Simulation summary

Calculations on rhombohedral ordered Ga0.5Al0.5 in R-3m with GGA-PBEsol yield a ΔH_f of 0.02 eV/atom.
Calculations on cubic Co3Fe in Pm-3m with LDA (remark: doubtful: it includes the strain energy of another functional's geometry) yield a ΔH_f of 0.07 eV/atom.
With WC, we obtain for monoclinic Si2GeN4 in P21/m (remark: doubtful: it includes the strain energy of another functional's geometry) a ΔH_f of -0.80 eV/atom.
Calculations on cubic ordered SnAs0.25P0.75 in Pm-3m with PBE+D3(BJ) yield a ΔH_f of -0.08 eV/atom.
With GGA-PBEsol, we obtain for trigonal TiNi2Al3 in P-3m1 (remark: doubtful: it includes the strain energy of another functional's geometry) a ΔH_f of -0.29 eV/atom.
Calculations on monoclinic WCrSi4 in C2/m with r²SCAN yield a ΔH_f of -0.26 eV/atom.
With GGA-PBE, we obtain for orthorhombic ZrV2Si6 in C222 a ΔH_f of -0.44 eV/atom.
Calculations on cubic In3Sn in Fm-3m with r²SCAN yield a ΔH_f of 0.06 eV/atom.
Calculations on alpha-germanium telluride with GGA-PBE yield a ΔH_f of -0.09 eV/atom. In the lab, GeTe (R3m) shows a formation enthalpy of -7.8 kcal/mol (298 K).
Calculations on chalcopyrite copper gallium sulfide with MACE-MPA-0 (machine-learned potential) yield a ΔH_f of -0.59 eV/atom.
With r²SCAN+SOC, we obtain for Ta3Nb4VC5N3 in Cm (remark: doubtful: it includes the strain energy of another functional's geometry) a ΔH_f of -0.66 eV/atom.
Calculations on tetragonal Si5C in I-4m2 with LDA (remark: doubtful: it includes the strain energy of another functional's geometry) yield a ΔH_f of 0.25 eV/atom.
Calculations on WMoN2 in P3m1 with GGA-PBEsol yield a ΔH_f of -0.29 eV/atom.
With GGA-PBE, we obtain for rhombohedral ScCdInO4 in R3m a ΔH_f of -2.07 eV/atom.
Calculations on ReSTe in R3m with PET-OMAD-S (machine-learned potential) (remark: doubtful: it includes the strain energy of another functional's geometry) yield a ΔH_f of -0.03 eV/atom.
With GGA-PBE, we obtain for chalcopyrite cadmium tin phosphide in I-42d a ΔH_f of -0.13 eV/atom. In the lab, it shows a formation enthalpy of -89.8 kJ/mol.